Calculated properties

* amorphous indium gallium zinc oxide with an atomic ratio of In:Ga:Zn = 2:2:1, O atom (of a hydroxyl; neighbours Ga at 1.89 Å (which has 4 O), Zn at 2.15 Å (5 O); H at 0.967 Å; 0.97 Å from the defect) at interstitial H (charge +1; as a hydroxyl; nearest metals Ga at 2.3 Å, Zn at 2.6 Å, Ga at 2.9 Å, In at 3.1 Å and Ga at 3.2 Å): DFT-r2SCAN (remark: not checked against measurements; a learned potential made the glass; includes a lasting rearrangement of the glass; without the cell's charged background, about 0.2 eV higher per unit of positive charge; with the core hole its sign may differ) initial-state contribution to the O 1s binding energy shift from the average over O atoms in the defect-free film 0.88 eV, initial-state oxygen 1s core-electron binding energy minus that of the same atom without the defect 0.71 eV
* wurtzite GaN (P63mc), Ge on Ga's site next to interstitial H, net spin 0 μB at charge +2 and 1 μB at charge +1, in a metastable form at charge +2: DD-r2SCAN (remark: one charge is never the lowest (negative U); the pair isn't bound at some charges; such barriers missed their lab check, and real ones can be far lower) classical thermal barrier for hole capture from the 1D configuration-coordinate model, starting charge state +1 0.62 eV
* gaseous CoH(CO), name: carbonylhydridocobalt: B2GP-PLYP-D3(BJ)//ωB97X-D3(BJ) (remark: not checked against measurements; the double hybrid and the other functionals disagree) adiabatic EA 0.31 eV, vertical photodetachment energy of the anion 0.46 eV
* free pair of neutral boron and tungsten atoms, lowest electronic state found, relative to the separate atoms: scalar-relativistic PBE0 (remark: not checked against measurements) interaction energy ΔE_int at 0.15 Å 10801.8 eV, interaction energy ΔE_int at 0.2 Å 5944.4 eV, interaction energy ΔE_int at 0.25 Å 3613.1 eV, interaction energy ΔE_int at 0.3 Å 2356.6 eV, interaction energy ΔE_int at 0.35 Å 1599.2 eV, interaction energy ΔE_int at 0.4 Å 1112.0 eV
* Ga2O3 cluster model GaF2(H2O)-OGa(OH)2(H2O) in the intermediate state of its Ga–O bond-breaking reaction with HCl in water, 3 further explicit waters, etchant at 1 mol/L, its parts already together, a path on which the metal first binds the new group; at this point: with the bond whole and a new group other than water on the metal: ωB97M-V/SMD//B3LYP-D4 Ga-O WBO (bond to leaving group) 0.54, intrinsic atomic orbital (IAO) charge on the Ga center 1.32 e, intrinsic atomic orbital (IAO) charge of the departing oxygen -0.84 e, new-bond Ga–Cl Wiberg index 0.89
* β-Si3N4(0001) with 6.0 F and 6.0 NH per nm², recoil ejection of H from the surface, kick along the outward normal to the H atom, which has 1 H-N bond to the surface and lies 0.45 Å below the highest atom, 1.50 nm² cell at 0 K: DFT-r2SCAN (remark: not checked against measurements) ΔE for removal of neutral H to infinity (all atoms frozen) 5.02 eV
* aqueous-phase reaction of NH3 with Si(SiH3)2(OH)-SiH3 (Si cluster model) that breaks the Si-Si bond, 3 further explicit waters, etchant at 1 mol/L, direct path with no adduct: LC-ωPBE-D3(BJ)/SMD//B3LYP-D4 (remark: this method missed its lab check; the change with temperature is unreliable) log10 k (Eyring, per bond, k in s⁻¹, 80 °C, 1 M etchant) -8.4
* c-Si, substitutional S, charge +1, 1 unpaired electron, no free-carrier scattering, 1e20 defects/cm³: PBEsol (partly with r2SCAN force constants) + T-matrix and Boltzmann transport (remark: the same calculation in r2SCAN missed its lab check on dopants that give free carriers; leaves out scattering by the defect's spin or reorientation; from a small supercell, whose images affect the defect strongly) mode-averaged phonon scattering rate at 1 THz due solely to defect-induced mass disorder 0.00066 ns⁻¹, mode-averaged phonon scattering rate at 1.5 THz due solely to defect-induced mass disorder 0.0037 ns⁻¹, mode-averaged phonon scattering rate at 2 THz due solely to defect-induced mass disorder 0.014 ns⁻¹, mode-averaged phonon scattering rate at 3 THz due solely to defect-induced mass disorder 0.19 ns⁻¹, mode-averaged phonon scattering rate at 4 THz due solely to defect-induced mass disorder 1.0 ns⁻¹, mode-averaged phonon scattering rate at 6 THz due solely to defect-induced mass disorder 1.0 ns⁻¹
* Mn at the Σ7 (0001) twist grain boundary in hcp Ru, most stable site, one solute atom per 1.33 nm²: DFT-r2SCAN shortest Mn-Ru distance from the solute 2.58 Å, Bader charge on the Mn solute atom 0.72 e, Hirshfeld spin moment of the Mn solute 3.40 μB, V_Voronoi of the Mn solute 14.2 Å³
* a free-standing (100) film of 6 cation layers cut from β (C2/m) Ga2O3, indexed on a 12.2 × 3.0 × 5.8 Å cell, 2×1 cell, with 4 H2O taken up on each face per 35 Å² cell: LDA on r2SCAN+rVV10 geometries (remark: not checked against measurements; some molecules are loosely bound and turn easily; sensitive to the arrangement of H) absolute electrostatic potential energy difference between the vacuum regions on either side of the slab 0.01 eV
* amorphous In-Ga-Zn oxide (In:Ga:Zn = 1:3:6), In atom (with a share of the trapped electrons; neighbours O at 2.09, 2.20, 2.20 and 2.26 Å; nearest metal Zn at 2.61 Å; 4.48 Å from the defect) at interstitial H (charge -1; as a hydroxyl; nearest metals Zn at 2.4 Å, Zn at 2.4 Å, Zn at 2.6 Å, Ga at 2.7 Å and Ga at 2.8 Å): DFT-r2SCAN (remark: a learned potential made the glass; metals trap two of the electrons, and in HSE06 such forms are almost never as stable as charge +1; includes a lasting rearrangement of the glass) ns(defect) − ns(no defect) within the same atom's sphere 0.12
* aqueous wet-etch step in which water, with help from NH3, breaks the Si-C bond of the low-k OSG model Si(OSiH3)3-CH3, 3 further explicit waters, etchant at 1 mol/L, associative path: LC-ωPBE-D3(BJ)/SMD//B3LYP-D4 (remark: this method missed its lab check) Gibbs free energy of the reactant complex relative to the separated reactants at 25 °C 32.1 kJ/mol, ΔG at 25 °C from the separated reactants to the first transition state (Si–O bond formation with hydrogen transfer) 66.4 kJ/mol, free energy of the adduct intermediate relative to the isolated reactants at 25 °C 58.5 kJ/mol, G(TS2) − ΣG(isolated reactants) for Si–C bond breaking with H transfer at 25 °C 175.6 kJ/mol, free energy of the product complex with respect to the isolated reactants at 25 °C -71.7 kJ/mol
* wurtzite Al0.75Sc0.25N with Ca on 2.08% of the cation sites and O on 2.08% of the anion sites, stress-free, one quasi-random Al35Sc12CaN47O cell: r2SCAN+rVV10 effective coordination number of N 3.8, average bond length lav of N 1.932 Å, effective coordination number of O 3.2, average bond length lav of O 1.962 Å
* non-crystalline InGaZnO4, O atom (bonded to 1 In and 2 Ga at 1.88 to 2.21 Å), defect-free, quenched sample 2: r2SCAN with semicore states (remark: such values missed their lab check; a learned potential made the glass) NQCC C_Q for ¹⁷O 3.23 MHz
* an adlayer of AlCl on Pt(111), 1.29 nm² cell: RPBE//rev-vdW-DF2 (remark: not checked against measurements; may be far too high, as forms that rebuild the surface were set aside) average adsorption energy per adsorbate at a coverage of 9.3 nm⁻² (negative if bound) -2.83 eV
* amorphous indium gallium zinc oxide with an atomic ratio of In:Ga:Zn = 1:3:2, O atom (bonded to 2 In and 2 Zn at 1.99 to 2.24 Å), defect-free, quenched sample 5: HSE06 on r2SCAN geometries (remark: such values missed their lab check; a learned potential made the glass) NQCC C_Q for ¹⁷O 2.09 MHz